First-principles data

fragmentation of surface-bound SiHN(C(CH₃)(NCH(CH₃)₂))(CH(CH₃)₂) into the adsorbates N,N'-diisopropylacetamidinate and SiH on the cobalt/silicon-terminated (110) face of CoSi₂, iPr-amd: N,N'-diisopropylacetamidinate; rev-vdW-DF2 (remark: not checked against measurements); Δ_rE for separately adsorbed species: -0.59 eV
the aqueous cleavage of the B-O bond of B(OH)2-OSi(OH)3 (a cluster model of borosilicate glass) by water, 2 further explicit waters, in pure water, associative path; r2SCAN-D4/SMD//B3LYP-D4 (remark: this method missed its lab check; in ωB97M-V/SMD it lies below a neighboring minimum, so is no barrier from that side); Gibbs free energy of TS3 (H transfer) relative to the separated reactants at 25 °C: 48.1 kJ mol⁻¹; free-energy change at 25 °C on going from the separated reactants to the fourth transition state (in which B–O breaks and H is transferred): 49.7 kJ mol⁻¹
gallium phosphide, Cd substituting for Ga complexed with a P vacancy defect, charge +1, spin 1/2, about Cs symmetry, nucleus: P with 4 Ga at 2.36 Å, 5.79 Å from the atom with the most spin, mean of 2 alike; DFT-HSE06 (remark: this charge is never the stable one; the isotropic part lacks core polarization); isotropic component of the phosphorus-31 hyperfine tensor: 14.3 MHz; ³¹P anisotropic hyperfine coupling constant b (A∥ = a + 2b): 1.23 MHz
Ru substituting for Ti at the (113) twin boundary in C54 TiSi2, 2.79 solute atoms per nm², with a the shortest axis and c the longest; DFT-r2SCAN (remark: the solute changed the boundary's structure); shortest Ru–Si interatomic distance: 2.36 angstrom; net Bader charge of the Ru solute atom: -1.18 e; solute-induced expansion normal to the boundary (relative to the clean boundary): 0.02 angstrom
amorphous In-Ga-Zn oxide (In:Ga:Zn = 1:1:2), O atom (bonded to 2 Ga and 1 Zn; 2.78 Å from the defect) at an O vacancy holding two H (charge 0; as two H on metals; the missing O was bonded to 1 Ga and 2 Zn; nearest metals Ga at 1.9 Å, Zn at 1.9 Å, Zn at 2.1 Å, Zn at 3.1 Å and Ga at 3.3 Å); DFT-r2SCAN (remark: such values missed their lab check; a learned potential made the glass); ¹⁷O C_Q: 5.49 MHz; asymmetry parameter η of the electric field gradient tensor: 0.32
gaseous ZnHI, name: hydridoiodozinc; binary-encounter-Bethe (BEB) theory on G0W0 levels//ωB97X-D3(BJ) (remark: not checked against measurements); Maxwell-averaged electron ionisation rate coefficient ⟨σv⟩ at T_e = 2 eV: 4.3e-16 m³/s; Maxwell-averaged electron ionisation rate coefficient ⟨σv⟩ at T_e = 3 eV: 3.1e-15 m³/s; Maxwell-averaged electron ionisation rate coefficient ⟨σv⟩ at T_e = 5 eV: 1.8e-14 m³/s; Maxwell-averaged electron ionisation rate coefficient ⟨σv⟩ at T_e = 10 eV: 7.7e-14 m³/s
a shorted capacitor of wurtzite Zn0.67Mg0.33O (0001) between Hf(0001) electrodes, 8 cation planes thick, ordered alloy with zigzag chains of the rarer cation, hcp Hf strained to fit the film, single domain, planes counted from the interface that the polarization points away from; r2SCAN+rVV10 (remark: not checked against measurements; an interface reacted); out-of-plane polar cation–anion displacement δ_z in cation plane 7: 0.71 angstrom; out-of-plane polar cation–anion displacement δ_z in cation plane 8: -2.97 angstrom
beta-Ga2O3 (C2/m), Hf on Ga's site next to a vacancy of Ga, in its lowest form at each charge; DFT-HSE06 (remark: not checked against measurements); ΔE_form at ε_vol = -1.5% (hydrostatic), q = -2, E_F at VBM: 148 meV; ΔE_form at ε_vol = +1.5% (hydrostatic), q = -2, E_F at VBM: -161 meV; formation enthalpy change of the defect in charge state -2 with -2% equibiaxial strain in the (001) plane, Fermi energy at the valence-band edge: 40 meV; formation enthalpy change of the defect in charge state -2 with +2% equibiaxial strain in the (001) plane, Fermi energy at the valence-band edge: -375 meV; ΔE_f (q = -2, E_F = E_VBM) at -1% strain under uniaxial stress along [100]: 82 meV; ΔE_f (q = -2, E_F = E_VBM) at +1% strain under uniaxial stress along [100]: -96 meV
a single In adatom on monolayer MoSe2; transition-state theory on r2SCAN+rVV10 (remark: this method missed its lab check on barriers; the program warned about an electronic state); single-path hopping rate in the most favourable direction at 25 °C: 4.6e+10 s⁻¹; single-path hopping rate in the most favourable direction at 100 °C: 9.8e+10 s⁻¹
amorphous oxide of In and Zn in the atomic ratio 1:5, Zn atom (bonded to 5 O; to 4 O without the defect; 3.71 Å from the defect) at an O vacancy (charge 0; the missing O was bonded to 1 In and 3 Zn; nearest metals In at 2.1 Å, Zn at 2.2 Å, Zn at 2.5 Å, Zn at 2.7 Å and Zn at 3.1 Å); DFT-r2SCAN (remark: not checked against measurements; a learned potential made the glass; it may ionize in a larger cell; with the core hole its sign may differ); initial-state ΔBE(Zn 1s) vs. the Zn mean in the defect-free film: -0.15 eV; initial-state Zn 1s core-level shift (CLS) from the same atom's binding energy in the pristine structure: -0.03 eV
HfSSe (Se-Hf-S upward) on SnS₂, AbC AcB stacked heterobilayer, stacking notation starts at the bottom, capitals mark anions, common in-plane lattice imposed on the layers; HSE06 on r2SCAN+rVV10 geometries (remark: not checked against measurements); absolute Γ-point VBM position (referenced to the vacuum above): -6.294 eV; fraction of the VBM state localized on layer 1 from the bottom: 0.00 %; fraction of the VBM state localized on layer 2 from the bottom: 100 %; CBM at M vs. vacuum (top surface): -4.963 eV; CBM weight on layer 1 from the bottom: 50 %; CBM weight on layer 2 from the bottom: 50 %
Si–Ge bond cleavage in Si(OH)₃-GeH₃ (SiGe cluster model) by HF₂⁻ and NH₄⁺ in aqueous solution, with 3 extra water molecules treated explicitly, 1 mol L⁻¹ preassembled etchant, via an associative pathway; LC-ωPBE-D3(BJ)/SMD//B3LYP-D4 (remark: this method missed its lab check; the change with temperature is unreliable; ωB97M-V's barriers for Ge and SiGe are far above those from measured etch rates); log10(k_Eyring/s⁻¹) per bond at 80 °C with 1 mol/L pre-associated etchant: 2.3